r²SCAN gives LaCuZn (P-62m) an average partial charge on lanthanum by Bader partitioning of 1.28 e, an average partial charge on copper by Bader partitioning of -0.88 e and an average partial charge on zinc by Bader partitioning of -0.40 e. r²SCAN predicts that ScRhAu2 (I-4m2) has an interband part of Im ε(ω) at a photon energy of 3 eV of 14 and an interband part of Im ε(ω) at a photon energy of 5 eV of 6.9.